Simulation summary

r2SCAN+rVV10 gives the band of the Al-N stretch of NH bonded to Al and Hf (mixed with the motion of the slab's own bonds; one mode per cell) at the reacting site after the step N-H* + Hf(NEtMe)4 → N-Hf(NEtMe)3* + HNEtMe on AlN(101̄0) passivated with one NH₂ group on every outermost Al and one H atom on every outermost N (simulation cell of 0.9 nm²) (remark: noisy force constants; the product may have lower forms) a longitudinal interatomic force constant (Cartesian IFC) of the bond of 15.3 eV/Å² and a portion of the band attributable to the stated motion of 39 %.